Simulation summary

At the DFT (PBEsol) level, scheelite-type strontium tungstate (ε_biax = -1.5% in the (001) plane) shows a V/N of 14.2 Å³ per atom.
According to DFT (PBEsol), W3AlC2 (P6_3/mmc, hexagonal) (-1.6% strain applied along the [0001] axis) has a V/N of 12.2 Å³ per atom.
At the DFT (PBE) level, PtNiAlAs (Pmn21) (+1.5% biaxial strain in the (001) plane) shows a V/N of 15.3 Å³ per atom.
According to DFT (PBEsol), CdZnSn4O10 (Amm2, orthorhombic) has a V/N of 13.7 Å³ per atom.